DFT results

DFT-r2SCAN gives an O vacancy with added NH near the interface of monoclinic HfO2(001) on amorphous SiO2 (0.2 Å from interface 1, on the monoclinic HfO2 side) (remark: one site in one model; shallow levels aren't counted) a lowest-energy charge state with the Fermi level at the valence-band maximum of monoclinic HfO2 of 1 e and a q_stable (E_F at CBM of m-HfO2) of 0.00 e.